Computed values

CdIn6Cl8 [R-3, #148] by r2SCAN+rVV10 shifted to the HSE06 gap => onset of direct absorption at 1 per μm 3.21 eV, computed onset above band gap 0.03 eV, onset of direct absorption at 10 per μm 3.24 eV, direct absorption at 589 nm 0.00 per μm, efficiency of an ideal solar cell 0.5 μm thick by direct absorption 2.7 %
MnO2 [R-3m] by r2SCAN+U+rVV10 shifted to the HSE06 gap => onset of direct absorption at 1 per μm 3.64 eV, computed onset above band gap 0.23 eV, onset of direct absorption at 10 per μm 3.83 eV, direct absorption at 589 nm 0.00 per μm, efficiency of an ideal solar cell 0.5 μm thick by direct absorption 0.7 %
yttrium orthoaluminate [R-3c, #167] by r2SCAN shifted to the HSE06 gap => onset of direct absorption at 1 per μm 7.20 eV, computed onset above band gap 0.45 eV, onset of direct absorption at 10 per μm 7.28 eV, direct absorption at 589 nm 0.00 per μm, efficiency of an ideal solar cell 0.5 μm thick by direct absorption 0.0 %
C4H2OS4 [P21/c] by r2SCAN+rVV10 shifted to the HSE06 gap => onset of direct absorption at 1 per μm 3.40 eV, computed onset above band gap 0.06 eV, onset of direct absorption at 10 per μm 3.53 eV, direct absorption at 589 nm 0.00 per μm, efficiency of an ideal solar cell 0.5 μm thick by direct absorption 1.7 %
C8H10CoN4O6S2 [P-1] by r2SCAN+rVV10 shifted to the HSE06 gap => onset of direct absorption at 1 per μm 4.29 eV, computed onset above band gap 0.60 eV, onset of direct absorption at 10 per μm 5.08 eV, direct absorption at 589 nm 0.00 per μm, efficiency of an ideal solar cell 0.5 μm thick by direct absorption 0.1 %
C4H14CoN2O6P2 [C2/c, #15] by r2SCAN+rVV10 shifted to the HSE06 gap => onset of direct absorption at 1 per μm 5.35 eV, computed onset above band gap 0.00 eV, onset of direct absorption at 10 per μm 7.92 eV, direct absorption at 589 nm 0.00 per μm, efficiency of an ideal solar cell 0.5 μm thick by direct absorption 0.0 %
SrPt(PO4)2 [C2/c, #15] by r2SCAN shifted to the HSE06 gap => onset of direct absorption at 1 per μm 3.92 eV, computed onset above band gap 0.47 eV, onset of direct absorption at 10 per μm 4.89 eV, direct absorption at 589 nm 0.00 per μm, efficiency of an ideal solar cell 0.5 μm thick by direct absorption 0.1 %
strontium hafnate [Cmcm, #63] by r2SCAN shifted to the HSE06 gap => onset of direct absorption at 1 per μm 5.84 eV, computed onset above band gap 0.23 eV, onset of direct absorption at 10 per μm 6.27 eV, direct absorption at 589 nm 0.00 per μm, efficiency of an ideal solar cell 0.5 μm thick by direct absorption 0.0 %
BaCo2(PO4)2 [R-3, #148] by r2SCAN+U shifted to the HSE06 gap => onset of direct absorption at 1 per μm 4.29 eV, computed onset above band gap 0.34 eV, onset of direct absorption at 10 per μm 5.68 eV, direct absorption at 589 nm 0.00 per μm, efficiency of an ideal solar cell 0.5 μm thick by direct absorption 0.0 %
In2ZrBr4Cl2 [C2/m, #12] by r2SCAN+rVV10 shifted to the HSE06 gap => onset of direct absorption at 1 per μm 3.23 eV, computed onset above band gap 0.38 eV, onset of direct absorption at 10 per μm 3.46 eV, direct absorption at 589 nm 0.00 per μm, efficiency of an ideal solar cell 0.5 μm thick by direct absorption 2.5 %
ordered Cs0.5K0.5LiSe [P4mm, #99] by r2SCAN+rVV10 shifted to the HSE06 gap => onset of direct absorption at 1 per μm 3.32 eV, computed onset above band gap 0.12 eV, onset of direct absorption at 10 per μm 3.90 eV, direct absorption at 589 nm 0.00 per μm, efficiency of an ideal solar cell 0.5 μm thick by direct absorption 2.0 %
CaMg2(SO4)3 [P63/m, #176] by r2SCAN shifted to the HSE06 gap => onset of direct absorption at 1 per μm 8.32 eV, computed onset above band gap 0.48 eV, onset of direct absorption at 10 per μm 9.07 eV, direct absorption at 589 nm 0.00 per μm, efficiency of an ideal solar cell 0.5 μm thick by direct absorption 0.0 %
Rb2Sc4O7 [P-31m] by r2SCAN shifted to the HSE06 gap => onset of direct absorption at 1 per μm 6.27 eV, computed onset above band gap 0.28 eV, onset of direct absorption at 10 per μm 6.52 eV, direct absorption at 589 nm 0.00 per μm, efficiency of an ideal solar cell 0.5 μm thick by direct absorption 0.0 %
Ba2Y2Mn4O11 [Cmmm, #65] by r2SCAN+U shifted to the HSE06 gap => onset of direct absorption at 1 per μm 3.00 eV, computed onset above band gap 0.18 eV, onset of direct absorption at 10 per μm 3.11 eV, direct absorption at 589 nm 0.00 per μm, efficiency of an ideal solar cell 0.5 μm thick by direct absorption 4.2 %
TlPbNpBr6 [Cc, #9] by r2SCAN+rVV10 shifted to the HSE06 gap => onset of direct absorption at 1 per μm 3.51 eV, computed onset above band gap 0.29 eV, onset of direct absorption at 10 per μm 5.39 eV, direct absorption at 589 nm 0.00 per μm, efficiency of an ideal solar cell 0.5 μm thick by direct absorption 1.2 %
cesium indium pyrophosphate [P21/c, #14] by r2SCAN shifted to the HSE06 gap => onset of direct absorption at 1 per μm 6.88 eV, computed onset above band gap 0.89 eV, onset of direct absorption at 10 per μm 7.62 eV, direct absorption at 589 nm 0.00 per μm, efficiency of an ideal solar cell 0.5 μm thick by direct absorption 0.0 %